When Zn2SnO4 (P4122) with Ta on 12.5% of the Zn sites (3.1×10²¹ cm⁻³) (periodic array of neutral dopants, site beside 6 O, at the undoped r2SCAN lattice, site symmetry 1, no spin-orbit coupling) is calculated with LAK on r²SCAN geometries (remark: not checked against measurements; its carriers are neither clearly free nor bound; the conduction band edge is ill-defined), the dopant-induced energy shift of the lowest level arising from conduction-band-edge splitting in the majority-spin channel is -1.135 eV, the spectral weight of the lowest level arising from conduction-band-edge splitting in the majority-spin channel is 48 %, the energy shift upon doping of the second-lowest majority-spin level of the split conduction band minimum is 0.674 eV, the spectral weight of the second-lowest level into which the conduction band edge splits, majority spin is 11 %, the shift on doping of the third-lowest level of the split conduction band edge (majority spin) is 0.931 eV and the percentage spectral weight of the third-lowest split CBM level, majority-spin channel is 32 %.
We ran TASK on r²SCAN+rVV10 geometries on Cl-doped 2H-MoS2 (P63/mmc, 6.25% of S sites substituted, 2.3×10²¹ cm⁻³) (bulk layered host, neutral dopants in periodic supercell geometry, lattice held at undoped r2SCAN+rVV10 values, site sym. 3m, w/o SOC) (remark: not checked against measurements; another form is close in energy, and other methods may prefer it; its carriers are neither clearly free nor bound; the conduction band edge is ill-defined) and found that its dopant-induced energy shift of the lowest level arising from conduction-band-edge splitting in the majority-spin channel is -0.667 eV, its spectral weight of the lowest level arising from conduction-band-edge splitting in the majority-spin channel is 13 %, its energy shift upon doping of the second-lowest majority-spin level of the split conduction band minimum is -0.232 eV, its spectral weight of the second-lowest level into which the conduction band edge splits, majority spin is 31 %, its shift on doping of the third-lowest level of the split conduction band edge (majority spin) is -0.105 eV and its percentage spectral weight of the third-lowest split CBM level, majority-spin channel is 25 %.
When Si3Ge (P-4m2) with S on 6.25% of the Ge sites (7.5×10²⁰ cm⁻³) (ordered alloy, periodic array of neutral dopants, at the undoped r2SCAN lattice, no spin-orbit coupling) is calculated with HSE06 on r²SCAN geometries (remark: not checked against measurements; its carriers are neither clearly free nor bound; the conduction band edge is ill-defined), the doping-induced shift of the lowest level of the split conduction band edge is -0.420 eV, the CB-edge spectral weight in the lowest split level is 66 %, the doping-induced shift of the second-lowest level of the split conduction band edge is 0.205 eV and the Bloch spectral weight of the next-to-lowest level of the split CB edge is 22 %.
When 2H-MoSe2 (P63/mmc) with Sb on 6.25% of the Se sites (2.0×10²¹ cm⁻³) (bulk layered crystal, periodic array of neutral dopants, at the undoped r2SCAN+rVV10 lattice, no spin-orbit coupling) is calculated with HSE06 on r²SCAN+rVV10 geometries (remark: not checked against measurements), the minority-spin energy shift of the lowest split CBM component (doped minus undoped) is 0.045 eV, the spectral weight, lowest split CBM level (minority spin) is 84 %, the change in energy with doping of the next-to-lowest level split from the bottom of the conduction band, for minority spin is 0.209 eV and the spectral weight of the next-to-lowest minority-spin level formed by the splitting of the bottom of the conduction band is 8 %.